Simulation summary

Calculations on a neutral Ge antisite on the Sb site in Ge2SbGaTe5 (P3m1, #156) (36-atom host supercell) with DFT-r2SCAN yield a density of states within about 0.4 eV of the Fermi level of 0.316 states/eV per atom.
With DFT-r2SCAN, we obtain for Zr2Ti2C3N (R3m) a density of states within about 0.4 eV of the Fermi level of 0.193 states/eV per atom.
With WC, we obtain for Cl substituting for C (site 2 of 4) in Zr2CN (Pm) (25% Cl) a density of states within about 0.4 eV of the Fermi level of 0.353 states/eV per atom.
Calculations on a neutral Nb vacancy (6-fold site) in TaNbN2 (Cm) (24-atom cell) with DFT-PBE yield a density of states within about 0.4 eV of the Fermi level of 0.248 states/eV per atom.
Calculations on NbMo2 (Fmmm, #69) with DFT-PBEsol yield a density of states within about 0.4 eV of the Fermi level of 0.577 states/eV per atom.
Calculations on TiNbSiGe (Pmmn) with PW91 yield a density of states within about 0.4 eV of the Fermi level of 0.520 states/eV per atom.
Calculations on a neutral Mo-site vacancy (site 2 of 2) in MoN (P63/mmc, #194) (32-atom host supercell) with DFT (LDA) (remark: doubtful: the average over energy may be far from the value at the Fermi level itself, and can even change the other way) yield a density of states within about 0.4 eV of the Fermi level of 0.403 states/eV per atom.
With WC, we obtain for a neutral N-site vacancy (next to 6 Ti) in ZrTi2N3 (P-3m1, #164) (24-atom host supercell) a density of states within about 0.4 eV of the Fermi level of 0.431 states/eV per atom.
With DFT-PBEsol, we obtain for La3In4Cl (I4/mcm, #140) a density of states within about 0.4 eV of the Fermi level of 0.447 states/eV per atom.
Calculations on a Mo atom occupying a Ti lattice site in Ti2CN (R-3m, #166) (on 1 of 14 sublattice sites) with DFT-PBEsol yield a density of states within about 0.4 eV of the Fermi level of 0.310 states/eV per atom.
Calculations on a neutral Al-site vacancy (site 4 of 4) in TiTaAl4 (Amm2, #38) (36-atom host supercell) with DFT-PBE yield a density of states within about 0.4 eV of the Fermi level of 0.463 states/eV per atom.
With DFT-PBE, we obtain for a neutral N interstitial in RhCo (P-6m2) (36-atom cell) a density of states within about 0.4 eV of the Fermi level of 1.160 states/eV per atom, a spin polarisation near the Fermi level of -21.09 % and a largest spin moment on one atom of 1.992 μB.